CuLi5S3 in P3m1, No. 156 | PBEsol, Reuss's bound at 300 K | PBEsol Reuss bulk modulus K_R at 300 K: 46 GPa
BiRbSr in P4/nmm, No. 129 | PBEsol, Reuss's bound at 300 K | PBEsol Reuss bulk modulus K_R at 300 K: 15.9 GPa
Ca2HfN4Zn2 in R-3m, No. 166 | PBEsol, Reuss's bound at 300 K | PBEsol Reuss bulk modulus K_R at 300 K: 146.3 GPa
CaMgO8U2 in C2/m, No. 12 | PBEsol, Reuss's bound at 300 K | PBEsol Reuss bulk modulus K_R at 300 K: 102 GPa
AsCa2GePd4 in Pmn21, No. 31 | PBEsol, Reuss's bound at 300 K | PBEsol Reuss bulk modulus K_R at 300 K: 98 GPa